Task: estimate the PBEsol result for β1-Ni3Si (+2% biaxial strain in the (001) plane).
Answer: wavenumber of the lowest-lying optical phonon at the Brillouin zone centre (negative if imaginary) 187.7 1/cm

Task: estimate the LDA result for Sc2VN3 (P-3m1).
Answer: V/N 9.8 A^3/atom

Task: estimate the PBEsol+U result for ordered ZnSe0.5Te0.5 (P3m1) (remark: doubtful).
Answer: one-third of the trace of the high-frequency dielectric tensor 7.586 and directionally averaged long-wavelength refractive index 2.754

Q: What does PBE+D4 give for CsLi2Sb (Fm-3m) (remark: without LO-TO splitting)?
A: The highest optical phonon frequency at Γ is 191 1/cm.

Task: estimate the MACE-MPA-0 (machine-learned potential) result for Li2VSe2 (P-4m2).
Answer: second-order elastic constant C44 11.40 GPa, isotropic Poisson ratio (VRH) 0.300, speed of sound (longitudinal, polycrystalline) 3.587 km s⁻¹, transverse elastic wave velocity in the polycrystal 1.919 km s⁻¹ and Debye characteristic temperature from elastic data 229.9 K

Task: estimate the PBE result for TiNbO4 (P21/c) (on the lattice of AlNbO4).
Answer: mean NN distance 1.965 Å and average distance from the Ti site to its 6 nearest neighbors 1.971 Å

Task: estimate the LDA result for Zr2CO (R-3m).
Answer: formation energy per atom -2.07 eV atom⁻¹

Q: What does HSE06 give for an atomically thin sheet of SnO2?
A: The theoretical bandgap is 4.46 eV.

Q: What does PBE give for Co3HgC (Pm-3m)?
A: The formation energy per atom is 0.21 eV atom⁻¹.

Q: What does HSE06@PBE give for a sheet of WMoS4?
A: The E_vac − E_VBM is 5.99 eV.

Task: estimate the r2SCAN result for Li4Fe3CoO8 (R-3m) (+1% uniaxial strain along [0001]).
Answer: theoretical bandgap 0.50 eV

Task: estimate the PET-MAD-S 1.6+D3(BJ) (machine-learned potential) result for ordered InSb0.25As0.75 (P-43m).
Answer: Vickers hardness (empirical model) 3.393 GPa, speed of sound (longitudinal, polycrystalline) 3.838 km s⁻¹, transverse elastic wave velocity in the polycrystal 1.991 km s⁻¹ and Debye characteristic temperature from elastic data 214.7 K

In the lab, Lu2O3 (cubic, Ia-3) shows a band gap of 5.8 eV.
Task: estimate the GW (G0W0 from PBE) result for A-type Lu2O3 (P-3m1) (remark: doubtful).
Answer: theoretical bandgap 4.17 eV

Q: What does PET-MAD-S 1.6 (machine-learned potential) give for ordered GeS1.75Se0.25 (R3m)?
A: The Hill-averaged shear modulus GH is 31.57 GPa, the Young's modulus (Voigt–Reuss–Hill average) is 80.11 GPa, the second-order elastic constant C11 is 107.7 GPa, the second-order elastic constant C12 is 34.80 GPa, the second-order elastic constant C13 is 28.26 GPa and the second-order elastic constant C33 is 121.7 GPa.

Q: What does PBE give for ordered Mg0.2Zn0.8O (R-3m) (+1.12% shear strain between [0001] and [11-20])?
A: The average electron effective mass is 0.20 m_e.

Q: What does PBE give for EuZn2PAs (P3m1) (+3.6% shear strain between [11-20] and [1-100])?
A: The net magnetization is 1.39 μB/atom.